DFT results

When a surface Ta atom (bonded to 10 Ta, and to Cl and Si of the adsorbate; 0.1 Å above the adsorbate-free surface's top heavy atom; Ta-Ta 2.81 to 3.39 Å, Ta-adsorbate Cl 2.60 Å, Ta-adsorbate Si 2.82 Å) beside reacted SiHCl3 (split into ClSi (on Ta), H (on Ta) and 2 × Cl (on Ta)) on bare (110)-oriented tantalum surface (θ = 0.81 nm⁻²) is calculated with RPBE ΔSCF on r2SCAN+rVV10 geometries (remark: its lab check passed, but had no case like this; other products may be lower), the BE(Ta 4f7/2) relative to the Fermi edge with single-line experimental calibration is 22.20 eV and the Ta 4f7/2 CLS relative to the substrate component is 0.64 eV.

We ran RPBE ΔSCF on r2SCAN+rVV10 geometries on a surface Ta atom (bonded to 5 N and H, and to C of the adsorbate; 0.7 Å below the adsorbate-free surface's top heavy atom; one of 2 alike) beside intact adsorbed GaMe3 on clean c-TaN(100) with a distorted structure (θ = 0.65 nm⁻²) (remark: its lab check passed, but had no case like this; the thin slab distorts; the surface is metastable, as it has a lower form; the slab is probably too thin, so it may be 0.4 eV off; its calibration, in a metal, may not carry over) and found that its BE(Ta 4f7/2) relative to the Fermi edge with single-line experimental calibration is 23.83 eV.